{"compound": "rhombohedral ScIn2S4", "space_group": "R-3m", "system": "on the lattice of ScIn2Se4", "method": "r²SCAN+D3(BJ)", "density of states within about 0.2 eV of the Fermi energy [states/eV per atom]": 0.503}
{"compound": "monoclinic Sr4BiBr5", "space_group": "C2/m", "method": "BLYP", "enthalpy of formation [eV atom⁻¹]": -2.10}
{"compound": "orthorhombic Y2Nb3FeGe4", "space_group": "C222", "method": "PET-OMat-S (machine-learned potential)", "enthalpy of formation [eV atom⁻¹]": -0.51}
{"compound": "C18H10Se2", "space_group": "P21/c", "method": "r²SCAN+D3(BJ)", "hole effective mass (harmonic mean over directions) [m₀]": 1.182}